Q: What does PBEsol give for LiCd₃Ti₄Al₄Ga₄ [Fmm2]?
A: The volume is 16 Å³/atom.

Q: What does PBEsol give for Sc₆SnPbS [P3m1]?
A: The volume is 21 Å³/atom.

Task: estimate the HSE06 result for the (101) Ti₃FeRh₂ surface [P4/mmm] (slab thickness = 8.4 Å).
Answer: density of states within about 0.2 eV of the Fermi level 0.423 states/eV per atom

Task: estimate the vdW-DF result for a 2D sheet of Zr₃VSe₈ [R3̄m] (number of layers: 1).
Answer: density of states within about 0.2 eV of the Fermi level 0.470 states/eV per atom, spin polarisation near the Fermi level 86.08 % and largest spin moment on one atom 1.484 μB

Q: What does HSE06 give for TiRuTaVO₈ [Imm2] (remark: doubtful)?
A: The net moment is 0.0 μB/atom.

Task: estimate the PBEsol result for Ta₃Nb₈ [C2/m].
Answer: volume 18 Å³/atom

Task: estimate the mBEEF result for Hf₃RhPd₂Al₃ [P6̄2m] (remark: doubtful: it includes the strain energy of another functional's geometry).
Answer: energy of formation -0.9 eV/atom

Task: estimate the OFR2 result for Nb replacing Si (NbSi) (site 2 of 2) in Y₂Si₂O₇ [P2₁/m] (1-in-8 replacement) (remark: doubtful: it includes the strain energy of another functional's geometry).
Answer: substitution energy 2.3 eV

Q: What does HSE06 give for AcLaTl₂Te₃Se [Pm]?
A: The bulk modulus is 26 GPa.

Task: estimate the r2SCAN result for Cr substituting for Sn in L12 Ni3Sn [Pm-3m] (1 in 8).
Answer: substitution energy 1.0 eV

Q: What does MACE-MPA-0 (machine-learned potential) give for CsCl₂ [I4/mmm]?
A: The volume is 43 Å³/atom.

Task: estimate the HSE06 result for In₃Ga₂N₅ [R3m].
Answer: calculated widest gap near the Fermi level 1.082 eV and calculated gap between filled and empty levels 1.082 eV

Task: estimate the r2SCAN result for the (11-20) surface of Cr2AlC [R-3m] (5.6 Å film).
Answer: work function 4.2 eV

Q: What does r2SCAN give for the (110) Fr₂NaAlCl₆ surface [Fm3̄m] (slab thickness = 7.3 Å)?
A: The ionization energy is 6.8 eV.

Task: estimate the PBEsol+DMFT result for Mn₂CoAl [F4̄3m].
Answer: largest lasting moment of a d shell in the paramagnet 3.165 μB and largest instantaneous moment of a d shell 3.419 μB

Q: What does PBEsol give for a neutral Sb vacancy defect (VSb) in Pd₃Sb₂ [Ibam] (supercell size: 30 atoms)?
A: The density of states within about 0.4 eV of the Fermi level is 0.432 states/eV per atom.

Task: estimate the WC result for a neutral S-on-Pt antisite defect (SPt) in PtSTe [P2₁/m] (supercell size: 24 atoms).
Answer: density of states within about 0.4 eV of the Fermi level 0.316 states/eV per atom

Task: estimate the MS1 result for the (112̄0) BeZnS₂ surface [Cm] (slab thickness = 5.4 Å).
Answer: ionization energy 6.4 eV

Q: What does r2SCAN give for LaRhBN [P4/nmm]?
A: The volume is 14 Å³/atom.

Task: estimate the SevenNet-0 (machine-learned potential) result for a neutral S vacancy in Hf2S3 [R-3] (30-atom cell, S-rich).
Answer: defect formation energy 3.9 eV

Q: What does PBEsol give for the (112̄0) CsRbHCl surface [R3m] (slab thickness = 4.5 Å)?
A: The ionization energy is 3.7 eV.

Task: estimate the AM05 result for BaGeAs₂O₈ [C2/m].
Answer: calculated widest gap near the Fermi level 3.264 eV and calculated gap between filled and empty levels 3.264 eV

Task: estimate the v2-sregTM result for a neutral Ru vacancy in MgRuAs [P-62m] (54-atom cell).
Answer: density of states within about 0.4 eV of the Fermi level 0.500 states/eV per atom

Task: estimate the vdW-DF2 result for Sr replacing Gd (Sr_{Gd}) in zircon-type GdVO₄ (1-in-6 replacement) (remark: doubtful: it includes the strain energy of another functional's geometry).
Answer: substitution energy 3.9 eV